Task: estimate the transition-state theory with Eckart tunneling on ωB97M-V//ωB97X-D3(BJ) result for the gas-phase abstraction WH2Cp2 + Br → WHCp2 + HBr (remark: not checked against measurements; in ωB97M-V at 300 °C it's limited by collisions, so only an upper bound; overstated, as the saddle lies below the reactants; strong spin-orbit coupling is left out).
Answer: log₁₀ of the rate coefficient in cm³ molecule⁻¹ s⁻¹ at 100 °C in the high-pressure limit -9.6, log₁₀ of the rate coefficient in cm³ molecule⁻¹ s⁻¹ at 200 °C in the high-pressure limit -9.5, log₁₀ of the rate coefficient in cm³ molecule⁻¹ s⁻¹ at 300 °C in the high-pressure limit -9.5 and log₁₀ of the rate coefficient in cm³ molecule⁻¹ s⁻¹ at 400 °C in the high-pressure limit -9.4

Task: estimate the PBEsol result for a ruthenium interstitial in cassiterite (SnO₂) (lowest-energy structure on the migration pathway) (remark: a rival form or path lies close; not checked against measurements).
Answer: relaxation volume in charge state +2 with the Fermi level at the valence band maximum 12.2 Å³ and relaxation volume in charge state +2 with the Fermi level at the conduction band minimum 29.4 Å³

Task: estimate the rev-vdW-DF2 result for CH₃CHOH/Rh(111) with 1.9 EtCp nm⁻² preadsorbed (slab area 1.57 × 10⁻¹⁴ cm² per cell).
Answer: minimum adsorbate–surface C–Rh distance 2.08 Å, minimum adsorbate–surface O–Rh distance 2.30 Å, maximum C-H bond length within the adsorbate 1.11 Å, internal C-C bond length of the adsorbate 1.51 Å, internal C-O bond length of the adsorbate 1.47 Å and internal O-H bond length of the adsorbate 0.99 Å

Task: estimate the ωB97M-V/C-PCM//B3LYP-D4 result for Si nitride Si-N bond cleavage by HF₂⁻ (Si(NH₂)₂(OH)-NHSiH₃ cluster, aqueous phase) (associative path, 1 extra explicit water, 1 M etchant) (remark: this method missed its lab check; with so few waters the separated reactants lie too high, so the etchant seems too reactive).
Answer: free energy of the pre-reaction complex with respect to the isolated reactants at 25 °C 18.7 kJ mol⁻¹, activation free energy from the separated reactants to the first transition state (Si–F bond formation) at 25 °C 61.3 kJ mol⁻¹, G(first intermediate, adduct) − G(separated reactants) at 25 °C -5.9 kJ mol⁻¹, G(TS2) − G(separated reactants) for H transfer at 25 °C 67.7 kJ mol⁻¹, Gibbs free energy change from the separated reactants to the second intermediate, an adduct, at 25 °C 68.1 kJ mol⁻¹ and free energy of the H-transfer transition state TS3 relative to the isolated reactants at 25 °C 69.0 kJ mol⁻¹

Task: estimate the r²SCAN+rVV10//rev-vdW-DF2 result for the dissociation of adsorbed H₂ into 2 H adatoms on Mo(321) with C₆H₆ preadsorbed at 1.8 nm⁻² (slab area 1.67 × 10⁻¹⁴ cm² per cell) (remark: not checked against measurements; it may split as it lands).
Answer: energy of reaction with all species adsorbed separately -1.25 eV

Task: estimate the r²SCAN ΔSCF on r²SCAN+rVV10 geometries result for a surface Hf atom (bonded to 4 O and 2 F, and to F of the adsorbate; 1.5 Å below the adsorbate-free surface's top heavy atom) beside reacted NF3 (split into NO (with O from the slab, with no bond to the surface) and 3 × F (on Hf)) on fluorinated (001) surface of monoclinic HfO₂ with a bridging F coverage of 7.6 nm⁻² (adsorbed at an areal density of 0.95/nm²) (remark: its lab check passed, but had no case like this; one of several forms of this termination; the surface is metastable, as it has a lower form; other products may be lower; less sure for a transition metal in a compound).
Answer: Hf 4f7/2 binding energy shift relative to the substrate peak 1.00 eV, Hf 4f7/2 initial-state shift vs. the substrate line 0.71 eV and final-state contribution to the Hf 4f7/2 core-level shift relative to the substrate peak 0.29 eV

Q: What does r²SCAN+rVV10 give for the band of the rock of CH3 bonded to N (mixed with the bend of OH bonded to two Al; the 2nd highest in wavenumber of 3 such; 2 modes per cell) at the reacting site before the step O-H* + O-SiMe2(NMe2)* → (O)2SiMe2* + HNMe2 (earlier: SiMe2(NMe2)2 binds at O-H and loses NMe2 as HNMe2) on hydroxylated α-Al₂O₃(0001) slab bearing 15.3 bridging OH per square nanometer of surface (computational cell 1.4 nm² in area)?
A: The contribution of the assigned motion to the band is 55 %.

Q: What does B3LYP-D4/C-PCM give for the aqueous oxidation of the Si-Ge bond of Si(OH)3-Ge(GeH3)3 (a cluster model of SiGe) by peracetic acid (3 further explicit waters, etchant at 1 mol/L, multistep oxidation) (remark: this method missed its lab check; ωB97M-V's barriers for Ge and SiGe are far above those from measured etch rates)?
A: The Gibbs free energy increase at 25 °C between the two points that define the ωB97M-V barrier is 50.8 kJ mol⁻¹.

Q: What does ωB97X-D3(BJ) give for the gas-phase abstraction Ga(C2H5)3 + Br → Ga(C2H4)(C2H5)2 + HBr?
A: The C–H bond distance (reacting bond, first reactant) is 1.10 Å, the Mayer bond order in reactant 1 of the C–H bond involved in the reaction is 0.97, the q_Hirshfeld(Ga) in the first reactant is 0.50 e and the partial charge on the reacting carbon atom of the first reactant (Hirshfeld) is -0.13 e.

Task: estimate the ωB97M-V/SMD//B3LYP-D4 result for the aqueous oxidation of the Si-Sb bond of SiH2(OH)-SbH2 (a cluster model of antimony-doped silicon) by ClO⁻ (3 further explicit waters, etchant at 1 mol/L, one-step oxidation) (remark: this method missed its lab check; only the oxidant's O transfer was searched, and its Cl transfer may be much faster).
Answer: gas-phase electronic contribution to ΔG‡ at 25 °C -68.1 kJ mol⁻¹, solvation part of ΔG_act (continuum model, T = 25 °C) 39.8 kJ mol⁻¹, ZPE correction to the activation free energy at 25 °C 9.8 kJ mol⁻¹, finite-temperature enthalpy correction to the Gibbs free energy barrier (without ZPVE) at 25 °C 0.2 kJ mol⁻¹ and entropy correction (-TΔS) to the Gibbs activation energy at 25 °C 54.0 kJ mol⁻¹

Q: What does LAK ΔSCF on r²SCAN geometries give for an O atom (bonded to 1 Hf at 2.07 Å and 3 Ti at 2.09 to 2.34 Å; 2.9 Å from the defect's centre; 1.3 Å outside the electrode's outer plane that the polarization points towards) at Cl on N's site (0.9 Å into the electrode from the electrode's outer plane that the polarization points towards) in a stack of orthorhombic Hf0.5Zr0.5O2 between TiN(111) electrodes with 5.6 more O per nm² (remark: atoms' shifts narrowly missed their lab check; one small model of the interface; the oxide has a head-to-head domain wall)?
A: The ΔBE (O 1s, same atom, with defect minus without) is -0.21 eV.

Q: What does r²SCAN with half a core hole give for an O atom (neighbours Zn at 1.86 Å (which has 4 O), Zn at 1.89 Å (4 O), Zn at 1.89 Å (4 O)) in amorphous In-Ga-Zn-O (In:Ga:Zn = 1:3:6) (non-defective cell, melt-quench realization 7, spectrum broadened by 1 eV, photon energies calibrated using the experimental ZnO peak) (remark: such values missed their lab check; a learned potential made the glass)?
A: The oxygen K-edge absorption peak energy (5th of 5 peaks) is 545.2 eV.

Q: What does ωB97X-D3(BJ) give for the pre-reactive complex of the gas-phase protonolysis reaction MoOF₄ + (CH₃)₂NNH₂ -> MoO(CH₃N(CH₃)NH)F₃ + HF (multiplicity: singlet)?
A: The distance between the Mo and F atoms whose bond is broken in the reaction is 1.86 Å, the Mayer bond order (MBO) of the Mo–F bond cleaved during the reaction is 0.84, the distance between the H and N atoms whose bond is broken in the reaction is 1.01 Å, the Mayer bond order (MBO) of the H–N bond cleaved during the reaction is 0.98, the Mo–N distance (bond formed in the reaction) is 2.49 Å and the MBO(Mo–N) for the bond formed during the reaction is 0.31.

Q: What does B3LYP-D4/C-PCM give for the second transition state in the aqueous cleavage of the Zn-O bond of Zn(OH)(H2O)2-OSn(OH)3 (a cluster model of an oxide of In, Ga, Zn or Sn, such as IGZO or ITO) by HF (3 further explicit waters, etchant at 1 mol/L, a path on which the metal first binds the new group; at this point: Zn-O breaks)?
A: The Zn–O_LG distance (LG: leaving group) is 2.609 Å and the imaginary frequency magnitude is 78 cm-1.

Task: estimate the collision-limit rate theory on ωB97M-V//ωB97X-D3(BJ) result for gas-phase ligand exchange between HfH₂I₂ and SiH₄ to form HfH₃I and SiH₃I (remark: not checked against measurements; no saddle was found, and the real rate may be far lower; a second search found a slower path, over a saddle).
Answer: common logarithm of an upper bound on the high-pressure-limit reaction probability per collision at 100 °C -16.7, common logarithm of an upper bound on the high-pressure-limit reaction probability per collision at 200 °C -13.0, common logarithm of an upper bound on the high-pressure-limit reaction probability per collision at 300 °C -10.6 and common logarithm of an upper bound on the high-pressure-limit reaction probability per collision at 400 °C -8.9

Q: What does r²SCAN on HSE06 geometries give for a ruthenium interstitial in 4H-SiC (4H polytype, charge +1, spin 1/2, about Cs symmetry, nucleus: Si with 4 C at 1.78 to 2.01 Å and 1 Ru at 2.17 Å, 2.17 Å from the atom with the most spin, mean of 2 alike) (remark: the isotropic part lacks core polarization)?
A: The A_iso(²⁹Si) is -9.83 MHz and the axial spin-dipolar term b of the ²⁹Si A-tensor (A∥ = a_iso + 2b) is -6.81 MHz.